{"compound": "α-cristobalite SiO2(101) with 4.9 single silanols per nm²", "system": "gain peak (mostly the O-H stretch of OH bonded to Si) in the infrared difference spectrum (after less before, reacting groups only, field normal to the surface, 20 cm-1 line width) of the step O-H* + MoCl5 → O-MoCl4* + HCl, 1.6 nm² cell", "method": "r²SCAN+rVV10", "remark": "such values missed their lab check in r2SCAN+rVV10; the product may have lower forms", "harmonic normal-mode frequency [cm⁻¹]": 3815}